We ran RPBE//rev-vdW-DF2 on the reaction Ru(acac)3(g) + 24 H2O(g) → Ru(s) + 15 CO2(g) + 69/2 H2(g) (acac: acetylacetonate) (remark: this method missed its lab check, putting depositions too far uphill) and found that its electronic reaction energy is 10.31 eV, its reaction free energy with each gas at 1 bar (200 °C) is -9.07 eV, its reaction free energy with each gas at 1 bar (300 °C) is -11.79 eV and its reaction free energy with each gas at 1 bar (400 °C) is -14.61 eV.